Simulation summary

We ran DFT-r2SCAN on Cl on O's site in amorphous In-Zn oxide (In:Zn = 5:1) (mean over sites) (remark: a learned potential made the glass; not checked against measurements; the sites that gave a value needn't be typical) and found that its reaction energy of filling the O vacancy (negative if favourable) (from ½Cl2, charge +2 when empty and +1 when filled, Fermi level at the conduction band minimum) is -1.49 eV and its reaction energy of filling the O vacancy (negative if favourable) (from ½Cl2, charge 0 when empty and +1 when filled, Fermi level at the conduction band minimum) is -3.09 eV.